formula  space group  system  method  calculated band gap [eV]
Ag₂HgBr₄  Fmm2  -  PBEsol  0.94
In₃Ga₂As₄Sb(11-20) slab  R3m  4.2 Å film  MS0  1.57
Cd₃O₂S(010) slab  Cc  17.0 Å film  HSE06  1.50
Sr3CaZn2  -  (110) film, about 8 Å thick, with Y for the outermost Ca  HSE06  0.00